Computed values

Formula & Symmetry & System & Theory & QTAIM atomic charge q(Au) [e] & Au site moment, m(Au) [μ_B] & Trace of the relaxation volume tensor [Å³] & d$_{min}$(Au-Al) [Å] & d$_{min}$(Au-Os) [Å] \\
\hline
OsAl intermetallic & Pm$\bar{3}$m & Os-site Au (Au$_{Os}$) & r²SCAN & -1.61 & 0 & 3.2 & 2.68 & 2.99 \\